[HISS] tetragonal Ba2Mn3As2O2 (space group I-4m2): net magnetic moment = 0.56 μB per atom
[rSCAN] Zn2Si (space group P-3m1): density of states within about 0.2 eV of the Fermi level = 0.290 states/eV per atom, mean Fermi velocity = 13.42 10⁵ m/s
[DFT-HSE06] orthorhombic Nb3Mo (space group Immm) (remark: without LO-TO splitting): highest zone-center phonon frequency = 242 cm⁻¹
[DFT-PBEsol] tetragonal AgMgZnGaS4 (space group I-4) (remark: doubtful: two programs disagree under PBEsol): birefringence (extraordinary less ordinary index) = -0.036